r²SCAN predicts that layered hexagonal (held flat) ZnO with Be on 8.33% of the cation sites (clamped to the wurtzite phase's (0001) plane at -1% biaxial strain, one quasi-random Zn44Be4O48 cell) (remark: not checked against measurements) has a cell length a of 3.156 Å and a cell length c of 5.141 Å.

PBEsol ΔSCF on r²SCAN+rVV10 geometries gives a C atom (bonded to 3 H and C; one of 3 alike) of intact adsorbed tBuNHNH2 on pristine copper (111) substrate (coverage 1.14 per nm²) (remark: its lab check passed, but had no case like this; the hole is probably overscreened in this small cell) a C 1s core-level binding energy (CLBE, Fermi-level reference, aligned to one measured peak) of 285.34 eV.

r²SCAN molecular dynamics predicts that the recoil ejection of I from the surface of H-capped Si(111) (one H per first-layer Si) functionalized with 5.2 I per nm² by displacement of H (kick along the outward normal to the I atom, which has 1 I-Si bond to the surface and is outermost, 1.15 nm² cell at 0 K, one trajectory after a recoil of 3.7 eV) has a peak retarding force on the recoiling iodine atom of 1.91 eV/Å, a height gained by the iodine atom at the force maximum of 0.75 Å, a polar emission angle as the I comes clear of the surface of 5 degrees, a lateral KE of the ejected I as it comes clear of 0.00 eV, an E_kin of the slab at the instant the ejected I clears the surface of 0.75 eV and a max atomic displacement (slab atoms, at the time of I escape) of 0.18 Å.

RPBE gives Zn diffusion along the coincidence interface of Cu(111) with β-Si3N4(0001) (matched at 9:1 surface cells, rotated by 0°, Si3N4 strained by -0.3% and -0.3%) (remark: the same calculation in r2SCAN missed its lab check; an idealized interface) a total activation energy for diffusion along [-101] of 1.41 eV and a total activation energy for diffusion along [1-21] of 1.41 eV.

DLPNO-CCSD(T)/CBS//B3LYP-D4 plus ωB97M-V/SMD solvation gives the reaction of HCl with AlCl2(H2O)–NH2 (model compound for AlN) that cleaves the Al–N linkage in aqueous solution (3 further explicit waters, etchant at 1 mol/L, its parts already together, a path on which the metal first binds the new group) (remark: this method missed its lab check; the change with temperature is unreliable; the metal has fewer neighbors than in many solids, so may react far more easily than its film; the metal may hold too few waters; ωB97M-V's barriers on metals are below measured ones) a common logarithm of the transition-state theory (TST) rate per bond per second with 1 molar pre-associated etchant at 80 °C of 0.5.

HSE06 on r²SCAN geometries gives a Zn atom (neighbours O at 1.94, 1.97 and 2.10 Å; nearest metal Ga at 2.76 Å; 4.22 Å from the defect) at an O vacancy holding one H (charge 0; as H on metal; the missing O was bonded to 3 In; nearest metals In at 2.2 Å, In at 2.3 Å, In at 2.4 Å, Zn at 3.2 Å and In at 3.7 Å) in low-density amorphous InGaZnO4 (4.75 g/cm³) (remark: a learned potential made the glass; it may ionize in a larger cell; this form is never the stable one in HSE06) a s contribution to the local spin moment in the PAW sphere of 0.108 electrons, a p contribution to the atom's net spin in its projector augmented-wave (PAW) sphere of 0.068 electrons and a d-orbital spin population in the atom's PAW sphere of -0.003 electrons.

ωB97M-V//r²SCAN+rVV10 gives O3 on GaAs(100) (2×2) with As dimers each bearing a single H (coverage 0.78 per nm², intact) (remark: not checked against measurements; at best metastable, as a reacted form is lower in r2SCAN+rVV10; a bond of the surface opens) an adsorption energy, defined as E(adsorbate/surface) − E(surface) − E(free adsorbate) of -2.70 eV.

r²SCAN+rVV10 gives a dangling bond of C3≡Si• type near the Al2O3/4H-SiC(0001) interface (0.9 Å into the 4H-SiC from interface 1, the Si face, (0001), of 4H-SiC against Al2O3, total charge 0, reaction: Si• + H2 → Si-H + H) (remark: one path at one site in one model; the same calculation in HSE06 missed its lab check) a reaction energy ΔEr with non-interacting reactants and non-interacting products of 0.87 eV.

RPBE ΔSCF on r²SCAN+rVV10 geometries predicts that a surface Ru atom (bonded to 9 Ru, and to O of the adsorbate; 0.1 Å above the adsorbate-free surface's top heavy atom) beside intact adsorbed Hf(MeCp)2Me(OMe) on pristine ruthenium (0001) substrate (coverage 0.63 per nm²) (remark: its lab check passed, but had no case like this; partly dissociated, with a bond stretched by over 18%; at best metastable, as a reacted form is lower) has a Ru 3d5/2 core-level binding energy (CLBE, Fermi-level reference, aligned to one measured peak) of 279.82 eV and an EB(Ru 3d5/2) − EB(substrate Ru 3d5/2) of -0.18 eV.

PBE0-D3(BJ)//ωB97X-D3(BJ) gives the gas-phase protolysis Nb(N(CH3)2)5 + CH3CH(CH3)OH → Nb(CH3CH(CH3)O)(N(CH3)2)4 + HN(CH3)2 (remark: the same calculation in ωB97M-V missed its lab check on transition metals' reaction enthalpies) a ΔH of reaction at 298 K of -58.4 kJ mol⁻¹.

r²SCAN+rVV10 gives a C atom (bonded to 3 H and In; C-In 2.14 Å) of intact adsorbed InMe3 on amorphous HfO2 with a surface fluorine density of 6.7 nm⁻² (coverage 0.84 per nm²) (remark: one small patch, and a learned potential made the glass; the surface is metastable, as it has a lower form) a bond length d(C-H) of 1.09 Å and a vertical distance above the highest heavy atom of the adsorbate-free surface of -0.1 Å.

r²SCAN with half a core hole predicts that an O atom (of a hydroxyl; neighbours Ga at 1.90 Å (which has 5 O), In at 2.08 Å (5 O); H at 0.987 Å; 0.99 Å from the defect) at interstitial H (charge +1; as a hydroxyl; nearest metals Ga at 2.5 Å, In at 2.7 Å, In at 2.8 Å, Ga at 3.1 Å and In at 3.1 Å) in amorphous In-Ga-O with In:Ga = 2:1 (1 eV broadening, energy scale calibrated to ZnO's measured peak) (remark: such values missed their lab check; a learned potential made the glass; includes a lasting rearrangement of the glass) has an O K-edge absorption threshold (taken at a cross-section of 0.25 Mb) of 533.54 eV, an E_centroid (O K-edge XAS, 528–548 eV) of 540.29 eV, an O K-edge NEXAFS peak position (1st of 3) of 536.6 eV, an energy of the 2nd of 3 maxima in the oxygen K-edge X-ray absorption spectrum of 540.0 eV and an O K-edge absorption peak energy (3rd of 3 peaks) of 546.6 eV.

r²SCAN ΔSCF on r²SCAN+rVV10 geometries predicts that a surface In atom (bonded to 5 O, and to N of the adsorbate; 1.6 Å below the adsorbate-free surface's top heavy atom) beside the adsorbed product of the step O-H* + SiH(NMe2)3 → O-SiH(NMe2)2* + HNMe2 on hydroxylated (111)-oriented slab of bixbyite In2O3 with 3.4 bridged OH groups per nm² (coverage 0.56 per nm²) (remark: its lab check passed, but had no case like this; its calibration, in a metal, may not carry over; the product may have lower forms) has an In 3d5/2 BE (vs. E_vac of the adsorbate-free surface, one-point calibration to experiment) of 448.50 eV.

rev-vdW-DF2 gives an ordered monolayer of the phosphonic acid C18H39O3P (R-PO(OH)2 → RPO3H* + ½ H2, R = octadecyl) on pristine (111) facet of Pt (5 molecules per nm², 1 per cell) (remark: not checked against measurements; includes a rearrangement of the surface) an energy change per molecule on reaction of the gas with the uncoated surface (negative if energy is released) of -2.18 eV and a ΔE_rxn per unit area (vs uncoated surface + gas, negative if exothermic) of -10.9 eV/nm².

r²SCAN predicts that Cr diffusion via vacancies in tantalum disilicide (P6222) (on Ta's site, paired with a vacancy of Ta) (remark: not checked against measurements) has a solute–vacancy binding energy (positive = attractive) of 0.17 eV.

r²SCAN+rVV10 predicts that Sr:Hf0.5Zr0.5O2 in the antipolar Pbca phase, 3.12 cation% Sr, with compensating V_O on 1.56% of O sites (clamped to the polar phase's (111) plane at -1% biaxial strain, in its own lowest orientation, one quasi-random Zr16Hf15SrO63 cell) has a V/N_cation of 33.30 Å^3 and an average biaxial film stress σf (compressive negative) of -2.7 GPa.